| formula | symmetry | case | method | remark | density of states within about 0.2 eV of the Fermi level [states/eV per atom] |
|---|---|---|---|---|---|
| Pd2AsTe(11-20) surface | P-6m2 | 9.9 Å film | r²SCAN | doubtful | 0.495 |
| AlMo2(10-11) surface | P-3m1 | 11.0 Å film | HSE | - | 0.398 |